Computed values

When HfZr₂O₆ (space group Immm) is calculated with GGA-PBEsol, the lattice constant a is 3.572 Å, the lattice constant b is 5.052 Å, the lattice constant c is 10.71 Å, the density is 7.848 g/cm³, the mean distance to the nearest neighbour is 2.180 Å and the shortest distance from O to its first shell of neighbours is 2.175 Å.
When marcasite-type ruthenium diarsenide (space group Pnnm) (+0.5% axial strain in the [010] direction) is calculated with WC (remark: without LO-TO splitting), the top optical phonon is 300 cm-1.
We ran optB86b-vdW on In3AlO6 (space group R3) (remark: doubtful) and found that its hole mass (harmonic mean over directions) is 1.711 m_e.
We ran GGA-PBE on ZrSnPt2S8 (space group C2/m) and found that its density is 5.295 g/cm³, its mean distance to the nearest neighbour is 2.446 Å, its lattice constant a is 12.14 Å, its lattice constant b is 7.248 Å, its lattice constant c is 7.430 Å and its β of the conventional cell is 124.7 °.